Simulation summary

diamond cubic Si in Fd-3m, no. 227, Nb interstitial (Nb_{i}), charge +2, spin 3/2, about Td symmetry, nucleus: Si with 4 Si at 2.34 to 2.36 Å, 4.83 Å from the atom with the most spin, mean of 4 alike by PBEsol on HSE06 geometries (remark: sensitive to the k-mesh; rough, as it's sensitive to the k-mesh; the isotropic part lacks core polarization) → ²⁹Si isotropic hf coupling (Axx + Ayy + Azz)/3 -4.28 MHz, anisotropic ²⁹Si hyperfine constant b (A∥ = a + 2b) -0.97 MHz